{"formula": "a free-standing (110) film of 8 cation layers cut from cubic (fluorite, Fm-3m) CeO2", "case": "with 2 H2O taken up on each face per 42 Å² cell", "xc": "r2SCAN+rVV10", "remark": "not checked against measurements", "in-plane surface stress τ in the direction of the 5.43 Å cell vector (positive in tension) [N/m]": -0.40, "surface stress τ transverse to the 5.43 Å unit-cell edge (τ > 0 tensile) [N/m]": 2.23, "abs. shear surface stress (along the 5.43 Å cell axis) [N/m]": 0.00}